When a neutral S vacancy (VS) in AuCdRbS2 (Pcca) (supercell of 40 atoms) is calculated with DD-RSH-CAM, the calculated largest energy gap near the Fermi level is 3.442 eV and the calculated energy gap between occupied and unoccupied states is 3.442 eV. Measurements on undoped AuCdRbS2 (orthorhombic) find a band gap of 2.81 eV.
When neutral antisite Cl on the Cu sublattice (ClCu) (4-fold site) in Cl3CuRb (I4/mmm) (supercell of 30 atoms) is calculated with PBEsol, the calculated largest energy gap near the Fermi level is 1.332 eV and the calculated energy gap between occupied and unoccupied states is 0.000 eV.
We ran r²SCANh on In3GaAl3P7 (Cm) and found that its calculated largest energy gap near the Fermi level is 1.945 eV and its calculated energy gap between occupied and unoccupied states is 1.945 eV.
We ran PBE0 on a neutral Zn vacancy (VZn) (5-fold site) in CuO6WZn2 (P1) (supercell of 30 atoms) (remark: doubtful) and found that its calculated largest energy gap near the Fermi level is 2.312 eV.
We ran r2SCAN on an O dopant on a F site (OF) in FH3K4 (Pm-3m) (on 1 of 4 sublattice sites) and found that its calculated largest energy gap near the Fermi level is 3.868 eV and its calculated energy gap between occupied and unoccupied states is 0.000 eV.
When a neutral P vacancy (VP) in BeNaP (P63/mmc) (supercell of 54 atoms) is calculated with HSE06, the calculated largest energy gap near the Fermi level is 1.318 eV and the calculated energy gap between occupied and unoccupied states is 0.000 eV.
When neutral antisite Ga on the Sc sublattice (GaSc) in GaN2Sc (R-3m) (supercell of 28 atoms) is calculated with LAK, the calculated largest energy gap near the Fermi level is 2.388 eV and the calculated energy gap between occupied and unoccupied states is 2.388 eV.
We ran HSE06 on CdPb6Te7 (I4/mmm) and found that its calculated largest energy gap near the Fermi level is 0.868 eV and its calculated energy gap between occupied and unoccupied states is 0.868 eV.
We ran HSE06 on S substituting for P (site 2 of 2) in Al6P2As3Sb (Pm) (1 in 8) and found that its calculated largest energy gap near the Fermi level is 1.132 eV and its calculated energy gap between occupied and unoccupied states is 0.000 eV.
When BiGaHf2Ni2 (Fdd2) is calculated with SCAN+rVV10, the calculated largest energy gap near the Fermi level is 0.448 eV and the calculated energy gap between occupied and unoccupied states is 0.448 eV.
When a Te dopant on an I site (TeI) (next to 2 In, 3 Rb and 1 Tl) in I4InRb2Tl (P2/m) (on 1 of 16 sublattice sites) is calculated with r2SCAN, the calculated largest energy gap near the Fermi level is 2.024 eV and the calculated energy gap between occupied and unoccupied states is 0.268 eV.
When a neutral Zn vacancy (VZn) in MgS3Zn2 (Cmc21) (supercell of 48 atoms) is calculated with r²SCAN0, the calculated largest energy gap near the Fermi level is 3.307 eV, the net spin magnetisation per cell is 2 μB and the largest local spin magnetic moment μ_spin is 0.331 μB.